DFT (PBEsol) predicts that Cu2Nb (I4/mmm) has a lowest Γ-point phonon frequency excluding acoustic modes (imaginary reported as negative) of 158.8 cm⁻¹.

rVV10 gives Mo2S3Te3W (Cm) a lowest Γ-point phonon frequency excluding acoustic modes (imaginary reported as negative) of 81.26 cm⁻¹.

DFT (PBEsol) gives Ca3Mg4 (P63/m) a lowest Γ-point phonon frequency excluding acoustic modes (imaginary reported as negative) of 73.71 cm⁻¹.

BEEF-vdW predicts that In8Mg (I4/mmm) has a lowest Γ-point phonon frequency excluding acoustic modes (imaginary reported as negative) of 27.66 cm⁻¹.

PET-OMat-S (machine-learned potential) predicts that C5MoTa2Zr2 (Imm2) has a lowest Γ-point phonon frequency excluding acoustic modes (imaginary reported as negative) of 65.04 cm⁻¹.

MACE-MPA-0 (machine-learned potential) predicts that Rh2Zr (Pnma) has a lowest Γ-point phonon frequency excluding acoustic modes (imaginary reported as negative) of 65.68 cm⁻¹.

DFT (PBEsol) gives NTiW (I41md) a lowest Γ-point phonon frequency excluding acoustic modes (imaginary reported as negative) of 122.7 cm⁻¹.

PET-OMat-S (machine-learned potential) predicts that GeNiY2 (P21/m) has a lowest Γ-point phonon frequency excluding acoustic modes (imaginary reported as negative) of 80.78 cm⁻¹.

DFT (PBEsol) gives Ta2InSe2S2 (Imm2) a lowest Γ-point phonon frequency excluding acoustic modes (imaginary reported as negative) of 38.57 cm⁻¹.

DFT (PBEsol) predicts that AuInTe3Zr (P21/m) has a lowest Γ-point phonon frequency excluding acoustic modes (imaginary reported as negative) of 31.82 cm⁻¹.

PET-OMAD-S (machine-learned potential) predicts that Sc2In3GaN6 (C2/m) has a lowest Γ-point phonon frequency excluding acoustic modes (imaginary reported as negative) of -64.97 cm⁻¹.

PET-MAD-S 1.6 (machine-learned potential) predicts that AgAuPdSc (I-4m2) (remark: doubtful: it relaxed to a cell whose proportions differ from the given one's by over 8%) has a lowest Γ-point phonon frequency excluding acoustic modes (imaginary reported as negative) of 102.3 cm⁻¹.

PET-OMat-S (machine-learned potential) gives Cl6Cr2In (P-31m) a lowest Γ-point phonon frequency excluding acoustic modes (imaginary reported as negative) of 44.76 cm⁻¹.

MACE-MPA-0 (machine-learned potential) gives Ta2WC3 (I4/mmm) a lowest Γ-point phonon frequency excluding acoustic modes (imaginary reported as negative) of 50.89 cm⁻¹.

DFT (PBEsol) predicts that CuHfNS (R-3m) has a lowest Γ-point phonon frequency excluding acoustic modes (imaginary reported as negative) of 77.69 cm⁻¹.

DFT (PBEsol) gives MgRuAs (P-62m) a lowest Γ-point phonon frequency excluding acoustic modes (imaginary reported as negative) of 132.9 cm⁻¹.

SevenNet-0 (machine-learned potential) predicts that Li6AsSb (P-6m2) has a lowest Γ-point phonon frequency excluding acoustic modes (imaginary reported as negative) of 57.72 cm⁻¹.

PET-OMat-S (machine-learned potential) predicts that Sc3Ru2NiSn3 (P-62m) has a lowest Γ-point phonon frequency excluding acoustic modes (imaginary reported as negative) of 90.54 cm⁻¹.

EAM (force field) predicts that Ag7Cu3 (P4/mmm) has a lowest Γ-point phonon frequency excluding acoustic modes (imaginary reported as negative) of 39.26 cm⁻¹.

DFT (PBEsol) gives Ba2GeO2Te2 (P21/m) a lowest Γ-point phonon frequency excluding acoustic modes (imaginary reported as negative) of 36.29 cm⁻¹.

PET-OMAD-S (machine-learned potential) gives MgRh2 (P63/mmc) a lowest Γ-point phonon frequency excluding acoustic modes (imaginary reported as negative) of 44.92 cm⁻¹.

DFT (PBEsol) predicts that CoCu4Ni5 (P4/mmm) has a lowest Γ-point phonon frequency excluding acoustic modes (imaginary reported as negative) of 65.15 cm⁻¹.

PET-OMAD-S (machine-learned potential) predicts that Cd5S2Se2Te (Cm) has a lowest Γ-point phonon frequency excluding acoustic modes (imaginary reported as negative) of 30.21 cm⁻¹.

SevenNet-0 (machine-learned potential) predicts that BaO4 (C2/c) (remark: doubtful: it relaxed to a cell whose proportions differ from the given one's by over 8%) has a lowest Γ-point phonon frequency excluding acoustic modes (imaginary reported as negative) of 36.60 cm⁻¹.

MACE-MPA-0 (machine-learned potential) gives FePt5Zn4 (P4/mmm) a lowest Γ-point phonon frequency excluding acoustic modes (imaginary reported as negative) of 39.37 cm⁻¹.

PET-OMat-S (machine-learned potential) gives Ni2W (Immm) a lowest Γ-point phonon frequency excluding acoustic modes (imaginary reported as negative) of 144.6 cm⁻¹.

PET-OMat-S (machine-learned potential) gives AgAu3Cu2 (P4/mmm) a lowest Γ-point phonon frequency excluding acoustic modes (imaginary reported as negative) of 50.50 cm⁻¹.

DFT (PBEsol) predicts that Mg2PdSn2 (I41/amd) has a lowest Γ-point phonon frequency excluding acoustic modes (imaginary reported as negative) of 49.39 cm⁻¹.

DFT (PBEsol) predicts that BeMgTe4Zn2 (P3m1) has a lowest Γ-point phonon frequency excluding acoustic modes (imaginary reported as negative) of 31.22 cm⁻¹.

DFT (PBEsol) gives AgAuPdSn (P3m1) a lowest Γ-point phonon frequency excluding acoustic modes (imaginary reported as negative) of 51.85 cm⁻¹.

DFT (PBEsol) gives Cu3Ir (P63/mmc) a lowest Γ-point phonon frequency excluding acoustic modes (imaginary reported as negative) of 60.46 cm⁻¹.

EAM (force field) predicts that NiPtTa4 (P4/mcc) has a lowest Γ-point phonon frequency excluding acoustic modes (imaginary reported as negative) of 47.04 cm⁻¹.